Simulation summary

Crystal, Space group, Theory, Result
B2 YMg, Pm-3m, r2SCAN meta-GGA, D_calc 3.39 g cm⁻³; formation energy with respect to competing phases -25 meV per atom; energy of cohesion 3.03 eV per atom; D(EF) 1.20 per eV per atom
ScTe2, Pa-3, DFT (PBE), D_calc 5.51 g cm⁻³; formation energy with respect to competing phases 182 meV per atom; energy of cohesion 3.83 eV per atom; D(EF) 1.24 per eV per atom
La2CrTcO8, P-1, PBE+U, D_calc 5.68 g cm⁻³
Rb4Sn3I12, R-3, r2SCAN+rVV10, D_calc 4.46 g cm⁻³; formation energy with respect to competing phases 30 meV per atom; energy of cohesion 2.63 eV per atom; D(EF) 0.18 per eV per atom